Ir1 S1 Sb1 (No. 29) by derived from a search for surface states (r²SCAN) => share of the crystal's semilocal gap that the face keeps 65 %